First-principles data

r2SCAN+rVV10 gives the reaction O-H* + Y(MeCp)3 → O-Y(MeCp)2* + MeCpH (Y(MeCp)3 = tris(methylcyclopentadienyl)yttrium) at a full inhibitor layer of butanethiol (bound by BuSH + OH* → C4H9S* + H2O; 3.3 per nm²) on amorphous HfO2 with 6.7 OH per 100 Å² of surface (1.19 nm² surface unit cell) (remark: a spectator ligand has slipped on or left its metal; a surface atom is drawn up, over an unknown barrier; an unconfirmed saddle; one patch of a glass that a learned potential made) a reacting H···C separation at the transition state of 1.27 Å, a reacting Y···O separation at the transition state of 2.41 Å, a reacting O···H separation at the transition state of 1.34 Å, a transition-state Y···C separation, minimum of 5 reacting pairs of 2.85 Å and a longest of the 5 reacting Y–C distances at the transition state of 3.06 Å.
r2SCAN+rVV10 gives the reaction O-H* + Ta(NtBu)(NMe2)3 → O-Ta(NHtBu)(NMe2)3* (Ta(NtBu)(NMe2)3 = (tert-butylimido)tris(dimethylamido)tantalum) at a full inhibitor layer of (dimethylamino)trimethylsilane (bound by SiMe3(NMe2) + H* → SiC3H9* + C2H7N; 2.8 per nm²) on amorphous SiO2 with 4.1 OH per 100 Å² of surface (1.45 nm² surface unit cell) (remark: one patch of a glass that a learned potential made; the slab has a lower form) a reacting H···N separation at the transition state of 1.03 Å, a reacting Ta···O separation at the transition state of 3.00 Å and a reacting O···H separation at the transition state of 2.17 Å.
transition-state theory on HSE06-D3(BJ)//r2SCAN+rVV10 predicts that MoCl5 adsorbed on a full inhibitor layer of trimethoxy(phenyl)silane (bound by SiPh(OMe)3 + H* → SiC8H11O2* + CH4O; 1.8 per nm²), less one molecule per cell, on amorphous Al2O3 with 7.2 OH per 100 Å² of surface (surface cell area 1.11 nm², p = 10 Pa) (remark: not checked against measurements; one patch of a glass that a learned potential made; the slab has a lower form; with estimated vibrations) has a log10 of the equilibrium fractional coverage by the intact molecule at 400 °C, ignoring reactions of -0.8.
transition-state theory on optB88-vdW//r2SCAN+rVV10 predicts that the reaction O-H* + Ru(acac)2(CO)2 → O-Ru(acac)(CO)2* + Hacac (Ru(acac)2(CO)2 = bis(acetylacetonato)dicarbonylruthenium) on O-terminated TiN(111) with 1 ML O on the sites of the next N layer and H on 1/3 of the O atoms (surface cell area 1.62 nm², p = 10 Pa) (remark: r2SCAN+rVV10 missed its lab check on sticking probabilities; from a constrained structure, not a true saddle; its electronic state is in doubt; with estimated vibrations) has an Ea(from adsorbed state, 250 °C) in the Arrhenius rate law of 0.84 eV, a base-10 logarithm of the unimolecular rate constant from the adsorbed state in s⁻¹ at 250 °C of 3.0 and a log10 of the reactive uptake coefficient at 250 °C of -7.4.
optB88-vdW//r2SCAN+rVV10 gives HfCl4 adsorbed on a full inhibitor layer of butanethiol (bound by BuSH + OH* → C4H9S* + H2O; 5.8 per nm²), less one molecule per cell, on hydroxylated h-La2O3(0001) with 10.0 OH nm⁻² (1.20 nm² surface unit cell) (remark: not checked against measurements; the slab has a lower form; the surface has many forms, and lower ones may exist) a molecular adsorption energy (negative if bound) of -0.75 eV.
transition-state theory on optB88-vdW//r2SCAN+rVV10 predicts that the reaction RuCpEt(CO)2 → C9H9O2Ru* + H* (by C-H scission; RuCpEt(CO)2 = dicarbonyl(cyclopentadienyl)(ethyl)ruthenium) on amorphous RuO2 film on Ru(0001) bearing 3.8 OH/nm² (model of the native oxide on Ru) (surface cell area 1.57 nm², p = 10 Pa) (remark: r2SCAN+rVV10 missed its lab check on sticking probabilities; its electronic state is in doubt; one patch of a glass that a learned potential made) has an Ea(from adsorbed state, 250 °C) in the Arrhenius rate law of 0.51 eV, a base-10 logarithm of the unimolecular rate constant from the adsorbed state in s⁻¹ at 250 °C of 8.1, a log10 of the reverse rate constant in s⁻¹ at 250 °C of 3.2 and a log10 of the forward turnover frequency in s⁻¹ at 250 °C, neglecting the reverse reaction of 3.5.
r2SCAN+rVV10 gives the reaction HfCl4 → HfCl3* + Cl* at a full inhibitor layer of 1,3-diisopropylimidazol-2-ylidene (bound by IiPr → IiPr*; 1.3 per nm²) on Cu (111), bare (1.48 nm² surface unit cell) a reacting Hf···Cl separation at the transition state of 3.32 Å, a reacting Hf···Cu separation at the transition state of 2.62 Å and a reacting Cl···Cu separation at the transition state of 2.54 Å.
transition-state theory on r2SCAN+rVV10 predicts that MoO2Cl2 adsorbed on a full inhibitor layer of (dimethylamino)trimethylsilane (bound by SiMe3(NMe2) → SiC5H14N* + ½ H2; 2.0 per nm²), less one molecule per cell, on Rh (111), bare (0.99 nm² surface unit cell) (remark: not checked against measurements; r2SCAN+rVV10's magnetism here may be an artefact; with estimated vibrations) has an Arrhenius parameter Ea of molecular desorption at 400 °C of 2.66 eV, a log10 A (s⁻¹), molecular desorption, 400 °C of 17.1, a base-10 logarithm of the rate constant for desorption of the intact molecule in s⁻¹ at 250 °C of -8.6, a base-10 logarithm of the rate constant for desorption of the intact molecule in s⁻¹ at 400 °C of -2.8 and a base-10 logarithm of the rate constant for desorption of the intact molecule in s⁻¹ at 550 °C of 0.8.
optB88-vdW//r2SCAN+rVV10 gives bis(cyclopentadienyl)ruthenium adsorbed on amorphous Si3N4 with 4.3 × 10¹⁴ F/cm² and 4.3 × 10¹⁴ NH/cm² (1.16 nm² surface unit cell) (remark: not checked against measurements; one patch of a glass that a learned potential made; the slab has a lower form) a molecular adsorption energy (negative if bound) of -0.78 eV.
transition-state theory on optB88-vdW//r2SCAN+rVV10 predicts that the reaction Hf(NMe2)4 → Hf(NMe2)3* + NMe2* (Hf(NMe2)4 = tetrakis(dimethylamido)hafnium) at a full inhibitor layer of 1-hexene (bound by BuCHCH2 → C6H11* + ½ H2; 4.4 per nm²) on Ru (0001), bare (surface cell area 1.57 nm², p = 10 Pa) (remark: not checked against measurements; from a constrained structure, not a true saddle; with estimated vibrations) has a base-10 logarithm of the unimolecular rate constant from the adsorbed state in s⁻¹ at 250 °C of -33.6.
transition-state theory on rev-vdW-DF2//r2SCAN+rVV10 gives dimethylbis(methylcyclopentadienyl)hafnium adsorbed on a full inhibitor layer of acetylacetone (enol) (bound by Hacac → C5H7O2* + ½ H2; 2.7 per nm²) on W (110), bare (surface cell area 1.48 nm², p = 10 Pa) (remark: not checked against measurements; with estimated vibrations) a log10 of the equilibrium fractional coverage by the intact molecule at 250 °C, ignoring reactions of -9.7.
transition-state theory on r2SCAN+rVV10 gives H2 adsorbed on wurtzite CoO(0001) with 5.7 bridging OH per nm² (a model of cobalt's native oxide), carrying the product of O-H* + Mo(NtBu)2(NMe2)2 → O-Mo(NtBu)2(NMe2)* + HNMe2 (surface cell area 1.40 nm², p = 10 Pa) (remark: not checked against measurements; the reference surface relaxed to a lower form) a log10 of the equilibrium fractional coverage by the intact molecule at 250 °C, ignoring reactions of -7.3.
transition-state theory on r2SCAN+rVV10 predicts that bis(ethylbenzene)molybdenum adsorbed on a full inhibitor layer of butylphosphonic acid (bound by BuPO3H2 → PC4H10O3* + ½ H2; 5.9 per nm²), less one molecule per cell, on Mo (110), bare (1.54 nm² surface unit cell) (remark: not checked against measurements; the reference layer relaxed to a lower form; with estimated vibrations) has a base-10 logarithm of the rate constant for desorption of the intact molecule in s⁻¹ at 150 °C of 12.5.
transition-state theory on optB88-vdW//r2SCAN+rVV10 predicts that the reaction Mo(NtBu)2(NMe2)* + H2 → MoH(NtBu)2* + HNMe2 (with further changes of bonds) on a-TiO2 with chemisorbed Mo(NtBu)2(NMe2) (OH: 4.1 nm⁻², bound through O, formed from Mo(NtBu)2(NMe2)2 + O-H* with HNMe2 released) (surface cell area 1.46 nm², p = 10 Pa) (remark: not checked against measurements; one patch of a glass that a learned potential made; other bonds change too; the precursor's own reaction is doubtful) has an Ea(from adsorbed state, 250 °C) in the Arrhenius rate law of 0.49 eV, a base-10 logarithm of the unimolecular rate constant from the adsorbed state in s⁻¹ at 250 °C of 6.5, a log10 of the reverse rate constant in s⁻¹ at 250 °C of 4.1, an EA (Arrhenius) for volatile product desorption at 250 °C of 0.97 eV, a log10 k_des (k_des in s⁻¹) for the gaseous product at 250 °C of 8.1 and a log10 of the reactive uptake coefficient at 250 °C of -7.4.
rev-vdW-DF2//r2SCAN+rVV10 gives the reaction MoO2(acac)2 → MoO(acac)2* + O* (MoO2(acac)2 = bis(acetylacetonato)dioxomolybdenum) on Pt (111), bare (1.67 nm² surface unit cell) (remark: r2SCAN+rVV10 missed its lab check on barriers; a higher saddle may lie on the way; an unconfirmed saddle; its electronic state is in doubt) an activation barrier relative to the adsorbed state of 1.18 eV and an ETS relative to the separated reactants of -0.57 eV.
transition-state theory on optB88-vdW//r2SCAN+rVV10 predicts that the reaction Si-H* + MoCl5 → Si-MoCl4* + HCl on Si0.5Ge0.5(100)-2×1 surface with one hydrogen atom bonded to each end of every dimer (surface cell area 1.22 nm², p = 10 Pa) (remark: r2SCAN+rVV10 missed its lab check on sticking probabilities; one random arrangement of the alloy; with estimated vibrations) has a log10 of the net rate per site in s⁻¹ at 150 °C, ignoring competing reactions of 1.5, a log10 of the net rate per site in s⁻¹ at 250 °C, ignoring competing reactions of 1.2, a log10 of the net rate per site in s⁻¹ at 350 °C, ignoring competing reactions of 1.0 and a log10 of the net rate per site in s⁻¹ at 450 °C, ignoring competing reactions of 0.9.
transition-state theory on optB88-vdW//r2SCAN+rVV10 (no better than guessing on published processes) gives the initial uptake of MoF6 with no inhibitor on W(110), with half a layer of O in threefold hollows (2×1) versus amorphous Si3N4 with 4.3 NH2 and 4.3 NH per nm² (precursor at 10 Pa) (remark: r2SCAN+rVV10 missed its lab check on sticking probabilities; first steps on ideal surfaces, not a film's selectivity; one patch of a glass that a learned potential made; the limits are for a further step that takes 1 s or no time; the slab has a lower form; this approach missed its lab check on selectivity) a lower limit of log10 of the uptake rate on O-covered W over that on Si3N4 at 250 °C of -4.0, a lower limit of log10 of the uptake rate on O-covered W over that on Si3N4 at 400 °C of -5.4, a lower limit of log10 of the uptake rate on O-covered W over that on Si3N4 at 550 °C of -7.5, an upper limit of log10 of the uptake rate on O-precovered W divided by that on Si3N4 at 250 °C of 0.5, an upper limit of log10 of the uptake rate on O-precovered W divided by that on Si3N4 at 400 °C of 1.8 and an upper limit of log10 of the uptake rate on O-precovered W divided by that on Si3N4 at 550 °C of 2.4.
optB88-vdW//r2SCAN+rVV10 predicts that the reaction O-H* + MoCl5 → O-MoCl4* + HCl at a full inhibitor layer of acetic acid (bound by AcOH + OH* → C2H3O2* + H2O; 3.4 per nm²) on amorphous WO3 with 4.1 × 10¹⁴ OH/cm² (model of W native oxide) (1.46 nm² surface unit cell) (remark: not checked against measurements; an unconfirmed saddle; may be too low, as electrons probably enter the slab's coarsely sampled conduction band; one patch of a glass that a learned potential made) has an ETS relative to the separated reactants of 0.54 eV, an activation barrier relative to the adsorbed state of 1.76 eV and an increase in TS energy caused by the inhibitor, relative to the uninhibited surface, each at its best site of 0.91 eV.
transition-state theory on rev-vdW-DF2//r2SCAN+rVV10 (no better than guessing on published processes) predicts that the initial uptake of tricarbonyl(trimethylenemethane)ruthenium with no inhibitor on bare Cu(100) as against amorphous SiO2 with 4.1 × 10¹⁴ OH/cm² (under 10 Pa of precursor) (remark: this method missed its lab check on sticking probabilities; first steps on ideal surfaces, not a film's selectivity; one patch of a glass that a learned potential made; the limits are for a further step that takes 1 s or no time; the reference surface relaxed to a lower form; the slab has a lower form; this approach missed its lab check on selectivity; uptake on Cu(100) may be too high) has a lower limit of the common logarithm of the Cu(100)-to-SiO2 uptake-rate ratio at 250 °C of 4.9, a lower limit of the common logarithm of the Cu(100)-to-SiO2 uptake-rate ratio at 350 °C of 2.3, an upper limit of the log10 uptake-rate ratio Cu(100)/SiO2 at 250 °C of 10.0 and an upper limit of the log10 uptake-rate ratio Cu(100)/SiO2 at 350 °C of 10.7.
r2SCAN+rVV10 predicts that the reaction MoF6 → MoF5* + F* on GaN(0001) with three OH and one H2O per four surface Ga atoms (1.05 nm² surface unit cell) (remark: this method missed its lab check on barriers; includes a surface proton's move; other bonds change too; the polar slab has an unscreened field; the saddle may be that of another motion; the slab has a lower form) has an activation barrier relative to the adsorbed state of 1.24 eV.
transition-state theory on r2SCAN+rVV10 predicts that the reaction MoO2Cl2 → MoO2Cl* + Cl* at a full inhibitor layer of pyridine (bound by pyridine → C5H4N* + ½ H2; 5.2 per nm²), less one molecule per cell, on bare cubic TaN(100), distorted (1.54 nm² cell, gas at 10 Pa) (remark: not checked against measurements; a lower path may exist; from a constrained structure, not a true saddle; the ideal slab's distortion is peculiar to this cell; the top may be a constrained point on the way into the layer; with estimated vibrations) has an Ea(from adsorbed state, 400 °C) in the Arrhenius rate law of 2.65 eV, a log10(ν / s⁻¹) of the reaction out of the adsorbed state at 400 °C of 15.5, a base-10 logarithm of the unimolecular rate constant from the adsorbed state in s⁻¹ at 400 °C of -4.3, a log10 of the reverse rate constant in s⁻¹ at 400 °C of -2.4 and a log10 of the forward turnover frequency in s⁻¹ at 400 °C, neglecting the reverse reaction of -4.3.